DFT results

Ni7IrSi8 (space group Cm), at 2 GPa
functional: DFT-PBEsol
volume: 12.1 Å³ per atom

Sr2BiTaO6 (space group Pmm2)
functional: DFT-PBEsol
volume: 16.7 Å³ per atom